tetragonal Mg$_3$Zn$_2$ (P4$_2$/mnm, tetragonal) by r2SCAN -> bare intraband plasma frequency ħω_p 5.88 eV, first (lowest) plasmon energy 11.73 eV, plasmonic quality factor −ε$_1$/ε$_2$ at 633 nm 1.4, percentage of solar radiation absorbed by an opaque slab 17 %, daylight transmission at 10 nm thickness 16 %, hyperbolic bandwidth 0.00 eV
orthorhombic La$_3$Rh$_3$Ga$_2$ (Cmcm, orthorhombic) by r2SCAN -> bare intraband plasma frequency ħω_p 2.59 eV, smallest eigenvalue of the unscreened plasma frequency tensor 1.66 eV, first (lowest) plasmon energy 12.80 eV, percentage of solar radiation absorbed by an opaque slab 41 %, daylight transmission at 10 nm thickness 24 %, hyperbolic bandwidth 0.00 eV
Sc4MoSi3 (I4/mcm) by r2SCAN -> bare intraband plasma frequency ħω_p 2.44 eV, smallest eigenvalue of the unscreened plasma frequency tensor 2.28 eV, first (lowest) plasmon energy 16.85 eV, percentage of solar radiation absorbed by an opaque slab 49 %, daylight transmission at 10 nm thickness 28 %, hyperbolic bandwidth 0.00 eV
URh5Zn2 (I4/mmm, #139) by r2SCAN -> bare intraband plasma frequency ħω_p 2.38 eV, smallest eigenvalue of the unscreened plasma frequency tensor 1.68 eV, first (lowest) plasmon energy 13.08 eV, percentage of solar radiation absorbed by an opaque slab 39 %, daylight transmission at 10 nm thickness 12 %, hyperbolic bandwidth 0.00 eV
monoclinic Sc$_2$Ti$_4$Si$_3$N$_3$ (C2/c, monoclinic) by r2SCAN -> bare intraband plasma frequency ħω_p 3.17 eV, smallest eigenvalue of the unscreened plasma frequency tensor 2.15 eV, first (lowest) plasmon energy 15.84 eV, plasmonic quality factor −ε$_1$/ε$_2$ at 633 nm 0.03, percentage of solar radiation absorbed by an opaque slab 42 %, daylight transmission at 10 nm thickness 27 %
Sr2Rh4CuSn3 (P-4m2) by r2SCAN -> bare intraband plasma frequency ħω_p 3.28 eV, smallest eigenvalue of the unscreened plasma frequency tensor 2.55 eV, first (lowest) plasmon energy 12.51 eV, plasmonic quality factor −ε$_1$/ε$_2$ at 633 nm 0.19, percentage of solar radiation absorbed by an opaque slab 41 %, daylight transmission at 10 nm thickness 30 %
AuGaBi3 (Ima2) by r²SCAN+rVV10 -> bare intraband plasma frequency ħω_p 3.98 eV, smallest eigenvalue of the unscreened plasma frequency tensor 2.79 eV, first (lowest) plasmon energy 13.19 eV, plasmonic quality factor −ε$_1$/ε$_2$ at 633 nm 0.56, percentage of solar radiation absorbed by an opaque slab 27 %, daylight transmission at 10 nm thickness 17 %
trigonal LaY$_3$Pt$_8$ (P3m1, trigonal) by r2SCAN -> bare intraband plasma frequency ħω_p 2.71 eV, smallest eigenvalue of the unscreened plasma frequency tensor 2.34 eV, percentage of solar radiation absorbed by an opaque slab 42 %, daylight transmission at 10 nm thickness 20 %, hyperbolic bandwidth 0.00 eV, average imaginary part of the interband relative permittivity (800–2500 nm) 45
Y5Br8 (C2/m) by r²SCAN+rVV10 -> bare intraband plasma frequency ħω_p 1.29 eV, smallest eigenvalue of the unscreened plasma frequency tensor 0.30 eV, first (lowest) plasmon energy 0.78 eV, photon-energy span of the clear window above the plasmon 0.34 eV, percentage of solar radiation absorbed by an opaque slab 77 %, daylight transmission at 10 nm thickness 64 %
CaYPt2Ga2 (P-3m1) by r2SCAN -> bare intraband plasma frequency ħω_p 5.46 eV, smallest eigenvalue of the unscreened plasma frequency tensor 3.83 eV, first (lowest) plasmon energy 12.86 eV, plasmonic quality factor −ε$_1$/ε$_2$ at 633 nm 1.0, percentage of solar radiation absorbed by an opaque slab 36 %, daylight transmission at 10 nm thickness 50 %
tetragonal CuAuGa (P4$_2$/mmc, tetragonal) by r2SCAN -> bare intraband plasma frequency ħω_p 6.77 eV, smallest eigenvalue of the unscreened plasma frequency tensor 6.65 eV, first (lowest) plasmon energy 11.79 eV, plasmonic quality factor −ε$_1$/ε$_2$ at 633 nm 0.43, percentage of solar radiation absorbed by an opaque slab 29 %, daylight transmission at 10 nm thickness 19 %
SrCaLa2Rh (P4/mmm) by r2SCAN -> bare intraband plasma frequency ħω_p 2.61 eV, smallest eigenvalue of the unscreened plasma frequency tensor 2.32 eV, first (lowest) plasmon energy 9.76 eV, plasmonic quality factor −ε$_1$/ε$_2$ at 633 nm 0.16, percentage of solar radiation absorbed by an opaque slab 45 %, daylight transmission at 10 nm thickness 34 %
Ca2Pt3AuSn4 (P-4m2) by r2SCAN -> bare intraband plasma frequency ħω_p 4.84 eV, smallest eigenvalue of the unscreened plasma frequency tensor 3.03 eV, first (lowest) plasmon energy 12.24 eV, plasmonic quality factor −ε$_1$/ε$_2$ at 633 nm 0.58, percentage of solar radiation absorbed by an opaque slab 35 %, daylight transmission at 10 nm thickness 34 %
tetragonal Au$_8$Ga (I4/mmm, tetragonal) by r2SCAN -> bare intraband plasma frequency ħω_p 7.11 eV, smallest eigenvalue of the unscreened plasma frequency tensor 6.92 eV, plasmonic quality factor −ε$_1$/ε$_2$ at 633 nm 2.3, percentage of solar radiation absorbed by an opaque slab 22 %, daylight transmission at 10 nm thickness 48 %, hyperbolic bandwidth 0.00 eV
monoclinic TiIrZn$_2$ (P2$_1$/m, monoclinic) by r2SCAN -> bare intraband plasma frequency ħω_p 3.89 eV, smallest eigenvalue of the unscreened plasma frequency tensor 2.82 eV, first (lowest) plasmon energy 15.12 eV, percentage of solar radiation absorbed by an opaque slab 45 %, daylight transmission at 10 nm thickness 23 %, hyperbolic bandwidth 0.00 eV
tetragonal V$_5$GaAl$_2$ (I4/mmm, tetragonal) by r2SCAN -> bare intraband plasma frequency ħω_p 3.19 eV, smallest eigenvalue of the unscreened plasma frequency tensor 3.06 eV, first (lowest) plasmon energy 18.56 eV, percentage of solar radiation absorbed by an opaque slab 41 %, daylight transmission at 10 nm thickness 20 %, hyperbolic bandwidth 0.00 eV
orthorhombic TaVMo$_3$ (Cmcm, orthorhombic) by r2SCAN -> bare intraband plasma frequency ħω_p 6.78 eV, smallest eigenvalue of the unscreened plasma frequency tensor 6.13 eV, first (lowest) plasmon energy 11.17 eV, plasmonic quality factor −ε$_1$/ε$_2$ at 633 nm 0.06, percentage of solar radiation absorbed by an opaque slab 33 %, daylight transmission at 10 nm thickness 14 %
monoclinic Y$_2$Ru$_2$CP$_2$ (C2/m, monoclinic) by r2SCAN -> bare intraband plasma frequency ħω_p 3.52 eV, smallest eigenvalue of the unscreened plasma frequency tensor 2.71 eV, first (lowest) plasmon energy 18.60 eV, percentage of solar radiation absorbed by an opaque slab 49 %, daylight transmission at 10 nm thickness 27 %, hyperbolic bandwidth 0.00 eV
tetragonal NaPtIn$_5$ (P4/mmm, tetragonal) by r2SCAN -> bare intraband plasma frequency ħω_p 6.15 eV, first (lowest) plasmon energy 11.88 eV, plasmonic quality factor −ε$_1$/ε$_2$ at 633 nm 0.88, percentage of solar radiation absorbed by an opaque slab 25 %, daylight transmission at 10 nm thickness 19 %, hyperbolic bandwidth 0.00 eV
rhombohedral CaMgAu$_4$Zn$_2$ (R$\bar{3}$m, rhombohedral) by r2SCAN -> bare intraband plasma frequency ħω_p 6.59 eV, smallest eigenvalue of the unscreened plasma frequency tensor 4.88 eV, first (lowest) plasmon energy 10.66 eV, plasmonic quality factor −ε$_1$/ε$_2$ at 633 nm 1.8, percentage of solar radiation absorbed by an opaque slab 22 %, daylight transmission at 10 nm thickness 36 %
orthorhombic Zr$_3$Zn$_2$Al (Cmmm, orthorhombic) by r2SCAN -> bare intraband plasma frequency ħω_p 3.18 eV, smallest eigenvalue of the unscreened plasma frequency tensor 2.43 eV, first (lowest) plasmon energy 15.62 eV, percentage of solar radiation absorbed by an opaque slab 44 %, daylight transmission at 10 nm thickness 19 %, hyperbolic bandwidth 0.00 eV
orthorhombic Sc$_6$Rh$_5$Ga (Immm, orthorhombic) by r2SCAN -> bare intraband plasma frequency ħω_p 3.70 eV, smallest eigenvalue of the unscreened plasma frequency tensor 3.19 eV, first (lowest) plasmon energy 11.55 eV, plasmonic quality factor −ε$_1$/ε$_2$ at 633 nm 0.59, percentage of solar radiation absorbed by an opaque slab 39 %, daylight transmission at 10 nm thickness 50 %
SrRuGa2 (R-3m) by r2SCAN -> bare intraband plasma frequency ħω_p 4.52 eV, smallest eigenvalue of the unscreened plasma frequency tensor 1.31 eV, first (lowest) plasmon energy 4.18 eV, photon-energy span of the clear window above the plasmon 0.00 eV, plasmonic quality factor −ε$_1$/ε$_2$ at 633 nm 0.82, percentage of solar radiation absorbed by an opaque slab 40 %
tetragonal VFe$_6$Si (P4/mmm, tetragonal) by r2SCAN -> bare intraband plasma frequency ħω_p 4.05 eV, smallest eigenvalue of the unscreened plasma frequency tensor 3.53 eV, first (lowest) plasmon energy 17.86 eV, percentage of solar radiation absorbed by an opaque slab 39 %, daylight transmission at 10 nm thickness 16 %, hyperbolic bandwidth 0.00 eV
Pd6Cu2Ag (Fmmm) by r2SCAN -> bare intraband plasma frequency ħω_p 5.92 eV, smallest eigenvalue of the unscreened plasma frequency tensor 5.49 eV, first (lowest) plasmon energy 7.36 eV, plasmonic quality factor −ε$_1$/ε$_2$ at 633 nm 0.69, percentage of solar radiation absorbed by an opaque slab 30 %, daylight transmission at 10 nm thickness 27 %
tetragonal LaYAu$_4$ (P4/mmm, tetragonal) by r2SCAN -> bare intraband plasma frequency ħω_p 4.74 eV, smallest eigenvalue of the unscreened plasma frequency tensor 4.54 eV, first (lowest) plasmon energy 11.50 eV, plasmonic quality factor −ε$_1$/ε$_2$ at 633 nm 0.14, percentage of solar radiation absorbed by an opaque slab 45 %, daylight transmission at 10 nm thickness 35 %
cubic Sc$_3$SiC (Pm$\bar{3}$m, cubic) by r2SCAN -> bare intraband plasma frequency ħω_p 3.15 eV, first (lowest) plasmon energy 0.67 eV, interband transition threshold 0.85 eV, photon-energy span of the clear window above the plasmon 0.18 eV, percentage of solar radiation absorbed by an opaque slab 55 %, daylight transmission at 10 nm thickness 29 %
cubic Nb$_6$AuIn (Pm$\bar{3}$, cubic) by r2SCAN -> bare intraband plasma frequency ħω_p 3.55 eV, first (lowest) plasmon energy 18.85 eV, plasmonic quality factor −ε$_1$/ε$_2$ at 633 nm 0.19, percentage of solar radiation absorbed by an opaque slab 34 %, daylight transmission at 10 nm thickness 16 %, average imaginary part of the interband relative permittivity (800–2500 nm) 56
tetragonal TiV$_2$Mo$_5$ (I4/mmm, tetragonal) by r2SCAN -> bare intraband plasma frequency ħω_p 7.41 eV, first (lowest) plasmon energy 11.21 eV, plasmonic quality factor −ε$_1$/ε$_2$ at 633 nm 0.12, percentage of solar radiation absorbed by an opaque slab 32 %, daylight transmission at 10 nm thickness 15 %, hyperbolic bandwidth 0.00 eV
Y3GaAl2 (P-3m1) by r2SCAN -> bare intraband plasma frequency ħω_p 3.83 eV, smallest eigenvalue of the unscreened plasma frequency tensor 3.67 eV, first (lowest) plasmon energy 13.68 eV, plasmonic quality factor −ε$_1$/ε$_2$ at 633 nm 0.07, percentage of solar radiation absorbed by an opaque slab 41 %, daylight transmission at 10 nm thickness 16 %
monoclinic ScGeTe$_3$ (P2$_1$/m, monoclinic) by r²SCAN+rVV10 -> bare intraband plasma frequency ħω_p 2.31 eV, smallest eigenvalue of the unscreened plasma frequency tensor 1.07 eV, first (lowest) plasmon energy 16.69 eV, percentage of solar radiation absorbed by an opaque slab 63 %, daylight transmission at 10 nm thickness 39 %, hyperbolic bandwidth 0.02 eV
cubic Mg$_3$W$_2$Al$_{18}$ (Fd$\bar{3}$m, cubic) by r2SCAN -> bare intraband plasma frequency ħω_p 2.15 eV, first (lowest) plasmon energy 16.75 eV, plasmonic quality factor −ε$_1$/ε$_2$ at 633 nm 0.16, percentage of solar radiation absorbed by an opaque slab 33 %, daylight transmission at 10 nm thickness 11 %, average imaginary part of the interband relative permittivity (800–2500 nm) 65